Computed values

Sr2LaAl2Ge4 (C2/m); GGA-PBEsol; heat of formation: -0.56 eV/atom
Y3CoTe (P21/m); LDA (remark: doubtful: it includes the strain energy of another functional's geometry); heat of formation: -0.69 eV/atom
S6Sn2Ti (#162); LAK (remark: doubtful: it includes the strain energy of another functional's geometry); heat of formation: -0.77 eV/atom
MgO2Sc6Zn (#225); SevenNet-l3i5 (machine-learned potential); heat of formation: -1.41 eV/atom
Hf3Se8Zr (#166); rev-vdW-DF2; heat of formation: -1.34 eV/atom
W2Rh3Zn (P4/mmm); r²SCAN; heat of formation: -0.28 eV/atom
AgAu3Sb4Sn4 (#215); GGA-PBEsol; heat of formation: -0.03 eV/atom
AsBiIn4PSb (#6); r²SCAN; heat of formation: -0.22 eV/atom
Ga3Sr2 (#63); SOGGA (remark: doubtful: it includes the strain energy of another functional's geometry); heat of formation: -0.45 eV/atom
Li2H6PtO6 (P-3); r²SCAN (remark: doubtful: it includes the strain energy of another functional's geometry); heat of formation: -1.26 eV/atom
O6SbSnY (#162); WC (remark: doubtful: it includes the strain energy of another functional's geometry); heat of formation: -2.09 eV/atom
RhPt2 (I41/amd); GGA-PBEsol; heat of formation: -0.01 eV/atom
GdSe2Tl (#166); HSE (remark: doubtful: it includes the strain energy of another functional's geometry); heat of formation: -1.53 eV/atom
Ba5Cd2Zn4 (#38); PET-OMat-S (machine-learned potential); heat of formation: -0.20 eV/atom
AuSbSe3Sr (#11); GGA-PBEsol; heat of formation: -0.76 eV/atom
B2Pd3 (#167); PET-OMAD-S (machine-learned potential); heat of formation: -0.20 eV/atom